First-principles data

Crystal, Space group, System, Functional, Remark, Result
polar orthorhombic HfO2, #29, "F_O-Ti_Hf complex, in its lowest form at each charge", HSE06, the supercell may bias an open shell's anisotropy; its two charges lie on unlike sites or axes; not checked against measurements, ε(+1/0) − E_VBM at ΔV/V = -1.5% (hydrostatic) 3.402 eV; ε(+1/0) − E_VBM at ΔV/V = +1.5% (hydrostatic) 3.298 eV; (+1/0) charge transition level above the VBM at -2% biaxial strain in the (001) plane 3.396 eV; (+1/0) charge transition level above the VBM at +2% biaxial strain in the (001) plane 3.321 eV; ε(+1/0) − E_VBM under [100] uniaxial stress at -1% strain 3.317 eV; ε(+1/0) − E_VBM under [100] uniaxial stress at +1% strain 3.377 eV
CH2NH(a) → CH2(a) + NH(a) on the molybdenum (111) surface, -, -, harmonic transition-state theory on optB88-vdW//rev-vdW-DF2, the same calculation in rev-vdW-DF2 missed its lab check on barriers, "log10 of the rate constant of the forward reaction in s⁻¹ at 200 °C 4.3; log10 of the rate constant of the forward reaction in s⁻¹ at 300 °C 5.9; log10 of the rate constant of the forward reaction in s⁻¹ at 400 °C 7.0; lg(k_rev/s⁻¹) at 300 °C, site-normalised, unit coverages 0.7; log10 of the reaction probability per incident gas molecule at 300 °C 0.0"
β-Si3N4(0001) with 6.0 NH2 and 6.0 NH per nm², -, "O atom (in C5H7O2, which has no bond to the surface; bonded to C; accepting 3 H bonds from N; one of 2 alike) of reacted acetylacetone (enol) (split into C5H7O2 (with no bond to the surface) and H (on N)), coverage 0.67 per nm²", r²SCAN on r²SCAN+rVV10 geometries, other products may be lower, "atoms-in-molecules (AIM) charge on O in the ground state -1.24 e; final-state Bader charge of O, including the core-hole charge -0.74 e; increase in the adsorbate's Bader electron population with the core hole (an overestimate of the charge transfer) 0.11"
polar Pca2₁ phase of HfO2 with 6.25 cat.% In and compensating vacancies on 1.56% of O sites, -, "stress-free, one quasi-random Hf30In2O63 cell", r²SCAN+rVV10, -, V per cation 33.29 Å3; mean polar displacement of the anions from their fluorite sites 0.267 angstrom
organosilicate glass (SiCOH) with two methyl groups to three Si (modelled as Si27C18O45H54), -, "one CO2 molecule, at one cell's bottleneck, centred 1.99 Å from the nearest atom of the undisturbed glass, closest contact O to H 2.29 Å", r²SCAN on r²SCAN+rVV10 geometries, "not checked against measurements; the glass is a bond-switching model; one of the path's saddles is unconfirmed, so the barrier may be too low; a lower path may be missing", "permeation barrier (highest point on the lowest-barrier path through the glass, relative to the free gas) 0.26 eV; ETS − E_min for diffusion (TS: highest point of the easiest path through the glass, min: lowest-energy site) 0.36 eV"
pair of neutral Tc and Cd atoms in vacuum, -, "lowest electronic state found, head-on collision, by centre-of-mass energy", scalar-relativistic r²SCAN, not checked against measurements, minimum interatomic separation R_min in a collision at 300 eV 0.931 angstrom; minimum interatomic separation R_min in a collision at 1000 eV 0.698 angstrom; minimum interatomic separation R_min in a collision at 3000 eV 0.4982 angstrom
ethylenediamine-assisted hydrolysis of the Si–N bond in the silicon nitride cluster model Si(NH2)2F-NHSiH3 in aqueous solution, -, "3 further explicit waters, etchant at 1 mol/L, associative path", PBE0-D3(BJ)/SMD//B3LYP-D4, "this method missed its lab check; the change with temperature is unreliable; probably overstates the barrier, as another protonated group would leave first; ωB97M-V's Si-N barriers are far below those from measured etch rates", log10 of the Eyring rate constant per bond (s⁻¹) at 80 °C and 1 M etchant 4.4
clean NiAl(110), -, "Si atom (bonded to 4 I) of intact adsorbed SiI4, coverage 1.08 per nm²", RPBE ΔSCF on r²SCAN+rVV10 geometries, "its lab check passed, but had no case like this; at best metastable, as a reacted form is lower; a charge-transfer final state, so the main line may lie higher", "Si 2p3/2 binding energy (referenced to the Fermi level, calibrated to one measured line) 101.15 eV"
OH-terminated amorphous Ta2O5 (4.7 OH nm⁻²), -, "reaction SiMe3(NMe2) → SiMe3* + NMe2* (SiMe3(NMe2) = (dimethylamino)trimethylsilane), 1.27 nm² cell, gas at 10 Pa", transition-state theory on ωB97M-V//r²SCAN+rVV10, "r2SCAN+rVV10 missed its lab check on sticking probabilities; one patch of a glass that a learned potential made; the product can fall back, so it assumes a further step that takes 1 s; the slab has a lower form; with estimated vibrations", "log10 of the site-normalized net reaction rate in s⁻¹ at 150 °C, with competing channels neglected 0.1; log10 of the site-normalized net reaction rate in s⁻¹ at 250 °C, with competing channels neglected -2.2; log10 of the site-normalized net reaction rate in s⁻¹ at 350 °C, with competing channels neglected -4.2; log10 of the site-normalized net reaction rate in s⁻¹ at 450 °C, with competing channels neglected -5.6"
HCHO adsorption on Si(100)-2×1 with a single Cl on each atom of every dimer, -, "coverage 0.85 per nm², reacted: its O on 1 Si, its C on 1 Si, inserted into a surface bond, and in the surface 1 Si-Si bond opened", r²SCAN+rVV10, not checked against measurements; other products may be lower, "energy of reactive adsorption from the gas phase, negative for exothermic adsorption -1.34 eV"
OH-terminated amorphous Al2O3 (7.2 OH nm⁻²), -, "Mo(CO)6 adsorbed on a full inhibitor layer of iodoethane (bound by EtI + H* → C2H5* + HI; 4.5 per nm²), 1.11 nm² cell", transition-state theory on r²SCAN+rVV10, not checked against measurements; one patch of a glass that a learned potential made; the slab has a lower form; with estimated vibrations, "Arrhenius Ea for molecular desorption at 250 °C 0.51 eV; log₁₀ of the Arrhenius prefactor for desorption of the intact molecule, in s⁻¹, at 250 °C 16.4; log10 of the molecular desorption rate constant in s⁻¹ at 150 °C 10.3; log10 of the molecular desorption rate constant in s⁻¹ at 250 °C 11.5; log10 of the molecular desorption rate constant in s⁻¹ at 350 °C 12.3"
monoclinic P21/c Hf0.5Zr0.5O2 with 6.25% cation-site Al doping and 1.56% of O sites vacant for charge compensation, -, "clamped to the polar phase's (001) plane at 0% biaxial strain, in its own lowest orientation, one quasi-random Hf15Zr15Al2O63 cell", LDA, not checked against measurements, total energy relative to the ferroelectric orthorhombic (Pca2_1) film -29.9 meV per formula unit
gaseous NiCl2(NMe3), -, name: dichloro(trimethylamine)nickel, binary-encounter-Bethe (BEB) theory on Hartree-Fock orbitals with an ωB97M-V threshold, not checked against measurements; its ionization threshold is unsure; Hartree-Fock's electronic state may differ from DFT's, σ_max (total electron-impact ionization) 18.6 Å²; electron energy at the peak of the ionisation cross section 78 eV
wurtzite ZnO, P63mc, "Ni on Zn's site, charge +1, spin 3/2, about C3v symmetry, nucleus: Zn with 4 O at 1.96 to 2.03 Å, 3.22 Å from the atom with the most spin, mean of 3 alike", DD-PBE0 on HSE06 geometries, the isotropic part lacks core polarization, isotropic hyperfine coupling constant of ⁶⁷Zn -0.90 MHz; axial hyperfine parameter b(⁶⁷Zn) (where A∥ = a + 2b) 0.24 MHz
"*SiCl2I2 → *SiCl2I + *I on t-WSi2(112) (tetragonal phase, Si-terminated)", -, -, rev-vdW-DF2, this method missed its lab check, transition-state energy relative to the gas-phase reactant -1.63 eV
In-Zn-O in the amorphous phase (In:Zn at. ratio 2:1), -, "O atom (bonded to 2 In and 1 Zn at 1.99 to 2.05 Å), defect-free, quenched sample 1", LAK on r²SCAN geometries, such values missed their lab check; a learned potential made the glass, ¹⁷O quadrupolar coupling constant C_Q 4.15 MHz
"bis(N,N'-diisopropylacetamidinato)iron adsorbed on α-cristobalite SiO2(101) with 4.9 single silanols per nm²", -, "coverage 0.61 per nm², intact", r²SCAN+rVV10, -, net Bader charge of the adsorbate 0.13 e; vacuum-level change caused by the adsorbate -0.99 eV; size of the Hirshfeld-partitioned spin moment on the adsorbed species 3.96 μ_B
gaseous bis(acetylacetonato)platinum (Pt(acac)2), -, "Pt atom (bonded to 4 O), isolated molecule", HSE06 ΔSCF on r²SCAN+rVV10 geometries, "its lab check passed, but lacked some of these elements; less sure for a transition metal in a compound", core-level Pt 4f7/2 binding-energy shift (relative to Pt bonded to 8 C in gaseous Pt(MeCp)Me3) -0.55 eV
adsorbate reaction BCl* + H* ⟶ HCl* + B* on the (0001) surface of cobalt, -, -, RPBE//rev-vdW-DF2, not checked against measurements, ΔE of reaction with adsorbates at infinite separation 2.16 eV
one adsorbed Fe atom on an Ag(111) substrate, -, -, transition-state theory on r²SCAN+rVV10, "this method missed its lab check on barriers; only a scale, as the barrier is under 3 kT", hopping rate per path in the easiest direction at 100 °C 1.5e+11 s⁻¹; hopping rate per path in the easiest direction at 250 °C 3.2e+11 s⁻¹; hopping rate per path in the easiest direction at 400 °C 4.9e+11 s⁻¹
the gas-phase dissociative electron attachment e⁻ + ZnCl(NH2) → ZnCl⁻ + NH2, -, -, CCSD(T)//ωB97X-D3(BJ), not checked against measurements, thermochemical threshold Eth(0 K) 1.48 eV
pair of neutral B and Cs atoms in vacuum, -, lowest electronic state found, scalar-relativistic r²SCAN, -, energy spacing of the two most stable electronic configurations identified at an interatomic distance of 1 Å 0.05 eV; energy spacing of the two most stable electronic configurations identified at an interatomic distance of 1.1 Å 0.35 eV; energy spacing of the two most stable electronic configurations identified at an interatomic distance of 1.2 Å 0.46 eV; energy spacing of the two most stable electronic configurations identified at an interatomic distance of 1.3 Å 0.52 eV; energy spacing of the two most stable electronic configurations identified at an interatomic distance of 1.4 Å 0.60 eV; energy spacing of the two most stable electronic configurations identified at an interatomic distance of 1.5 Å 0.78 eV
gas-phase dissociation Sn(OH)(acac)⁻ → Sn(acac) + OH⁻, -, acac: acetylacetonato, ωB97M-V//ωB97X-D3(BJ), not checked against measurements, dissociation energy (T = 0 K) 2.92 eV
gas-phase reaction SiF4 + H2S → SiF3(SH) + HF, -, -, PBE0-D3(BJ), -, magnitude of the imaginary vibrational frequency at the first-order saddle point 848 cm^-1; breaking S-H bond length in the transition state 1.555 angstrom; breaking Si-F bond length in the transition state 1.855 angstrom; transition-state F-H bond length (bond being formed) 1.224 angstrom; transition-state Si-S bond length (bond being formed) 2.299 angstrom